Task: estimate the r2SCAN+rVV10 result for a C atom (bonded to 2 F, and to 2 Si and 2 Ti of the surface) of intact adsorbed CF2 on clean C54-TiSi2(001) (θ = 0.64 nm⁻²) (remark: the thin slab distorts; the surface is metastable, as it has a lower form; at best metastable, as a reacted form is lower).
Answer: d(C–F) 1.46 Å, C–Si bond length to the surface 1.92 Å, C–Ti bond length to the surface 2.72 Å and z coordinate relative to the highest non-hydrogen atom of the slab without adsorbate 1.0 Å